{"compound": "wurtzite CdO", "method": "HSE06 with spin–orbit coupling", "n_i at 600 K [per cm³]": 8.4e+14, "n_i at 900 K [per cm³]": 6.1e+16}
{"compound": "RuP3", "space_group": "P-1", "method": "r2SCAN with spin–orbit coupling", "remark": "The undoped crystal's own electrons and holes change the coefficient by 10 μV/K or more up to 10¹⁸ per cm³ at 900 K, and the second set's often at heavier doping and lower temperature too. Those values hang on the gap, and on giving electrons and holes the same relaxation time. r2SCAN usually makes a gap too narrow. HSE06 gives these bands a gap of 1.91 eV", "n_i at 600 K [per cm³]": 2.7e+15, "n_i at 900 K [per cm³]": 2.7e+17}